[RPBE ΔSCF on r²SCAN+rVV10 geometries] bare CoSi2(111), ending in a Si-Co-Si trilayer, C atom (in C8H24N4Ta; bonded to 3 H and N; one of 8 alike) of reacted Ta(NMe2)5 (split into C8H24N4Ta (on Co and Si) and C2H6N (on Si)), coverage 0.91 per nm² (remark: its lab check passed, but had no case like this; other products may be lower): core-level C 1s binding energy (from the Fermi level, calibrated to one measured line) = 285.34 eV
[PBEsol ΔSCF on r²SCAN+rVV10 geometries] SiO₂(101) (α-cristobalite, OSiMe3: 2.4 nm⁻², OH: 2.4 nm⁻²), C atom (bonded to 2 H, C and Al; C-C 1.53 Å, C-Al 1.98 Å) of intact adsorbed AlEt3, coverage 0.61 × 10¹⁴ cm⁻² (remark: its lab check passed, but had no case like this; one of several forms of this termination): core-level C 1s binding energy (from the vacuum level of the adsorbate-free surface, calibrated to one measured line) = 287.98 eV
[RPBE ΔSCF on r²SCAN+rVV10 geometries] gaseous N,N'-diisopropylacetamidine (HiPr-amd), C atom (bonded to 3 H and C; C-C 1.51 Å), isolated-molecule calculation: core-level C 1s binding energy (from the vacuum level, calibrated to one measured line) = 290.66 eV, core-level C 1s binding-energy shift (relative to C bonded to 4 H in gaseous CH4) = -0.18 eV
[PBEsol ΔSCF on r²SCAN+rVV10 geometries] gaseous propene, C atom (bonded to 3 H and C), isolated-molecule calculation: core-level C 1s binding energy (from the vacuum level, calibrated to one measured line) = 290.90 eV, core-level C 1s binding-energy shift (relative to C bonded to 4 H in gaseous CH4) = 0.06 eV
[HSE06 ΔSCF on r²SCAN+rVV10 geometries] hydroxylated monoclinic HfO2(-111), with 2.3 terminal OH and 2.3 bridging OH per nm², C atom (bonded to 3 H and Al, and to Hf of the surface; one of 2 alike) of intact adsorbed AlMe3, coverage 0.76 per nm² (remark: its lab check passed, but had no case like this): core-level C 1s binding energy (from the vacuum level of the adsorbate-free surface, calibrated to one measured line) = 288.18 eV
[r²SCAN ΔSCF on r²SCAN+rVV10 geometries] am-Al₂O₃ with a surface OH concentration of 7.2 per nm², C atom (bonded to H, N and C; one of 2 alike) of intact adsorbed pyridine, coverage 0.90 × 10¹⁴ cm⁻² (remark: one small patch, and a learned potential made the glass; the surface is metastable, as it has a lower form; less sure, as electrons probably drifted into a level that the hole pulls down): core-level C 1s binding energy (from the vacuum level of the adsorbate-free surface, calibrated to one measured line) = 291.58 eV
[PBEsol ΔSCF on r²SCAN+rVV10 geometries] adsorbate-free Mo(110), C atom (in C3H9Si; bonded to 3 H and Si) of the adsorbed product of the step SiMe3(NMe2) → SiMe3* + NMe2*, coverage 0.89 × 10¹⁴ cm⁻² (remark: its lab check passed, but had no case like this; the product may have lower forms): core-level C 1s binding energy (from the Fermi level, calibrated to one measured line) = 283.97 eV
[r²SCAN ΔSCF on r²SCAN+rVV10 geometries] adsorbate-free Ru(0001), C atom (bonded to 2 H and 2 C; one of 2 alike) of intact adsorbed BuOH, coverage 0.99 × 10¹⁴ cm⁻² (remark: its lab check passed, but had no case like this): core-level C 1s binding energy (from the Fermi level, calibrated to one measured line) = 284.63 eV
[r²SCAN ΔSCF on r²SCAN+rVV10 geometries] OH-terminated m-ZrO₂(1̄11) (4.5 bridging OH nm⁻²), C atom (bonded to 2 C and N) of intact adsorbed aniline, coverage 0.75 × 10¹⁴ cm⁻² (remark: its lab check passed, but had no case like this; a bond of the surface opens): core-level C 1s binding energy (from the vacuum level of the adsorbate-free surface, calibrated to one measured line) = 290.58 eV
[r²SCAN ΔSCF on r²SCAN+rVV10 geometries] adsorbate-free Ir(111), C atom (bonded to 3 H and C) of intact adsorbed EtSH, coverage 0.98 × 10¹⁴ cm⁻² (remark: its lab check passed, but had no case like this): core-level C 1s binding energy (from the Fermi level, calibrated to one measured line) = 284.48 eV
[PBEsol ΔSCF on r²SCAN+rVV10 geometries] silicon (100) surface (2×1) whose dimers each carry one hydrogen atom and one NH₂ group, with all the groups on the same side of the row, C atom (bonded to 3 H and In; one of 3 alike) of intact adsorbed InMe3, coverage 0.85 × 10¹⁴ cm⁻² (remark: its lab check passed, but had no case like this): core-level C 1s binding energy (from the vacuum level of the adsorbate-free surface, calibrated to one measured line) = 287.42 eV
[HSE06 ΔSCF on r²SCAN+rVV10 geometries] β-Si₃N₄(0001) surface with 6.0 NH₂ and 6.0 NH groups per nm², C atom (in C10H24MoN3; bonded to 3 H and C; one of 6 alike) of the adsorbed product of the step N-H* + Mo(NtBu)2(NMe2)2 → N-Mo(NtBu)2(NMe2)* + HNMe2, coverage 0.67 × 10¹⁴ cm⁻² (remark: its lab check passed, but had no case like this; the product may have lower forms): core-level C 1s binding energy (from the vacuum level of the adsorbate-free surface, calibrated to one measured line) = 289.18 eV
[RPBE ΔSCF on r²SCAN+rVV10 geometries] bare (110) face of RuAl, C atom (bonded to H, 2 C and Co; one of 6 alike) of intact adsorbed CoCp2, coverage 1.00 × 10¹⁴ cm⁻² (remark: its lab check passed, but had no case like this; partly dissociated, with a bond stretched by over 18%; at best metastable, as a reacted form is lower): core-level C 1s binding energy (from the Fermi level, calibrated to one measured line) = 284.39 eV
[RPBE ΔSCF on r²SCAN+rVV10 geometries] clean C54-TiSi₂(001), C atom (in CH3; bonded to 3 H, and to Si and Ti of the surface) of reacted GaMe3 (split into C2H6Ga (on Si and Ti) and CH3 (on Si and Ti)), coverage 0.64 × 10¹⁴ cm⁻² (remark: its lab check passed, but had no case like this; the thin slab distorts; the surface is metastable, as it has a lower form; other products may be lower): core-level C 1s binding energy (from the Fermi level, calibrated to one measured line) = 284.40 eV
[RPBE ΔSCF on r²SCAN+rVV10 geometries] bare (100) face of TiN, C atom (bonded to H, O and C, and to Ti of the surface) of intact adsorbed benzaldehyde, coverage 0.86 × 10¹⁴ cm⁻² (remark: its lab check passed, but had no case like this): core-level C 1s binding energy (from the Fermi level, calibrated to one measured line) = 285.22 eV
[r²SCAN ΔSCF on r²SCAN+rVV10 geometries] Si₀.₅Ge₀.₅(100)-(2×1) slab whose dimer atoms each carry one H, C atom (in C4H12HfO4; bonded to 3 H and O; C-O 1.46 Å) of reacted Hf(OMe)4 (inserted into a surface Ge-Si bond), coverage 0.82 × 10¹⁴ cm⁻² (remark: its lab check passed, but had no case like this; one random arrangement of the alloy; other products may be lower; less sure, as electrons probably drifted into a level that the hole pulls down): core-level C 1s binding energy (from the vacuum level of the adsorbate-free surface, calibrated to one measured line) = 291.53 eV
[PBEsol ΔSCF on r²SCAN+rVV10 geometries] adsorbate-free W(110), C atom (bonded to H and 2 C, and to 2 W of the surface; C-C 1.49 to 1.50 Å, C-surface W 2.23 to 2.48 Å; one of 2 alike) of intact adsorbed RuCp2, coverage 0.88 × 10¹⁴ cm⁻² (remark: its lab check passed, but had no case like this; partly dissociated, with a bond stretched by over 18%): core-level C 1s binding energy (from the Fermi level, calibrated to one measured line) = 284.44 eV
[PBEsol ΔSCF on r²SCAN+rVV10 geometries] gaseous ethyldimethylamine (NEtMe2), C atom (bonded to 3 H and N; one of 2 alike), isolated-molecule calculation: core-level C 1s binding energy (from the vacuum level, calibrated to one measured line) = 291.16 eV, core-level C 1s binding-energy shift (relative to C bonded to 4 H in gaseous CH4) = 0.32 eV
[HSE06 ΔSCF on r²SCAN+rVV10 geometries] amorphous InGaZnO4 with 6.9 OH per nm², C atom (bonded to 3 H and N; C-N 1.47 Å; one of 5 alike) of intact adsorbed ZrCp(NMe2)3, coverage 0.86 per nm² (remark: its lab check passed, but had no case like this; one small patch, and a learned potential made the glass; the surface is metastable, as it has a lower form; at best metastable, as a reacted form is lower): core-level C 1s binding energy (from the vacuum level of the adsorbate-free surface, calibrated to one measured line) = 290.50 eV
[PBEsol ΔSCF on r²SCAN+rVV10 geometries] clean NiSi(010) surface (indexed in Pnma with b as the shortest axis), C atom (bonded to 3 H and C) of intact adsorbed acetic acid, coverage 0.89 × 10¹⁴ cm⁻² (remark: its lab check passed, but had no case like this; the thin slab distorts; the surface is metastable, as it has a lower form; at best metastable, as a reacted form is lower): core-level C 1s binding energy (from the Fermi level, calibrated to one measured line) = 284.73 eV
[PBEsol ΔSCF on r²SCAN+rVV10 geometries] bare NiAl(110), C atom (bonded to O, and to Ni of the surface) of intact adsorbed CO, coverage 1.08 per nm² (remark: its lab check passed, but had no case like this): core-level C 1s binding energy (from the Fermi level, calibrated to one measured line) = 286.21 eV
[PBEsol ΔSCF on r²SCAN+rVV10 geometries] bare (101̄0) face of AlN, C atom (in C2H3O2; bonded to 3 H and C) of reacted acetic acid (split into C2H3O2 (on Al) and H (on N)), coverage 1.08 × 10¹⁴ cm⁻² (remark: its lab check passed, but had no case like this; other products may be lower): core-level C 1s binding energy (from the vacuum level of the adsorbate-free surface, calibrated to one measured line) = 290.83 eV
[r²SCAN ΔSCF on r²SCAN+rVV10 geometries] ZnO(101̄0) (wurtzite, clean surface), C atom (in C2H6N; bonded to 3 H and N; C-N 1.42 Å) of the adsorbed product of the step Hf(NMe2)4 → Hf(NMe2)3* + NMe2*, coverage 0.75 × 10¹⁴ cm⁻² (remark: its lab check passed, but had no case like this; the product may have lower forms): core-level C 1s binding energy (from the vacuum level of the adsorbate-free surface, calibrated to one measured line) = 290.33 eV
[RPBE ΔSCF on r²SCAN+rVV10 geometries] gaseous bis(1-dimethylamino-2-methyl-2-propoxo)nickel (Ni(dmamp)2), C atom (bonded to 3 H and C; one of 4 alike), isolated-molecule calculation (remark: its lab check passed, but lacked some of these elements): core-level C 1s binding energy (from the vacuum level, calibrated to one measured line) = 289.70 eV, core-level C 1s binding-energy shift (relative to C bonded to 4 H in gaseous CH4) = -1.14 eV